[r2SCAN ΔSCF on r2SCAN+rVV10 geometries] clean amorphous InGaZnO4 surface, surface Zn atom (bonded to 3 O, and to Cl of the adsorbate; 1.7 Å below the adsorbate-free surface's top heavy atom) beside intact adsorbed HfCl4, coverage 0.86 per nm² (remark: its lab check passed, but had no case like this; one small patch, and a learned potential made the glass; its calibration, in a metal, may not carry over): EB(Zn 2p3/2) (adsorbate-free surface E_vac = 0, calibrated to one experimental line) = 1027.75 eV